Simulation summary

Compound, Symmetry, System, Method, Result
LiTlGe7, No. 215, -, r2SCAN, cell volume per atom 23 Å³/atom
FeRu, No. 194, "double counting: fixed, bands: r2scan, kelvin: 600", "r2SCAN+DMFT at 600 K with a fixed double counting, paramagnetic", paramagnetic DMFT band gap 0.0 eV; largest long-lived local moment along one axis in paramagnetic DMFT 0.90 μ_B; largest DMFT instantaneous local moment m_inst along the spin quantisation axis 2.13 μ_B